Calculated properties

Mo₂SeTe₃ [P3m1], neutral vacant Se site, 24-site supercell, all Δμ = 0 relative to the elemental phases by MACE-MPA-0 (machine-learned potential) (remark: doubtful: it includes the strain energy of another functional's geometry) -> E_form 2.8 eV
NaLiTaNbO₆ [C2], neutral interstitial Cu atom, 30-site supercell, all Δμ = 0 relative to the elemental phases by SevenNet-l3i5 (machine-learned potential) -> E_form 2.1 eV
Ge₃Si₃N₈ [R3], neutral Si-on-Ge antisite, 28-site supercell, all Δμ = 0 relative to the elemental phases by PBE -> E_form -2.5 eV
AlGa5Se3S3, neutral Se-on-Ga antisite (next to 1 Al, 2 S and 1 Se) in a sheet, 36-atom cell, from the pure elements by PBEsol -> E_form 2.0 eV